| formula | symmetry | case | theory | remark | result |
|---|---|---|---|---|---|
| TaNbS$_4$ (tantalum niobium sulfide) | P$\bar{6}$m2, no. 187 | (0001) facet, slab: large | BEEF-vdW, on RPBE's structures | - | energy of adsorption E$_{ad}$ of hydrogen at the BEEF-vdW level 0.01 eV |
| Pt8PTe7 | R3m | (0001) surface | BEEF-vdW, on RPBE's structures | - | energy of adsorption E$_{ad}$ of hydrogen at the BEEF-vdW level -0.11 eV; ΔE_CO* (BEEF-vdW) -0.08 eV; ΔΔE_ads(H − CO) from DFT with BEEF-vdW -0.02 eV |
| Tl$_3$Ni$_6$S$_8$ (thallium nickel sulfide) | Amm2, no. 38 | (001) facet, slab: large | BEEF-vdW, on RPBE's structures | relaxed again to a c axis 17% longer than its try's | energy of adsorption E$_{ad}$ of hydrogen at the BEEF-vdW level 0.21 eV; ΔE_CO* (BEEF-vdW) -0.07 eV; ΔΔE_ads(H − CO) from DFT with BEEF-vdW 0.28 eV |